First-principles data

BiVO(PO₄) (space group P1̄) by r2SCAN+U => unsigned quadrupole coupling constant (QCC) of V 2.46 MHz, highest-frequency V NQR line 0.517 MHz, electric field gradient Vzz at P -1.54 ×10²¹ V/m², EFG asymmetry (P) 0.47
intermetallic MgAg₆Ga₈ (space group R3̄) by r²SCAN => hyperbolic bandwidth 0.00 eV, average interband contribution to Im(ε) in the 800–2500 nm range 68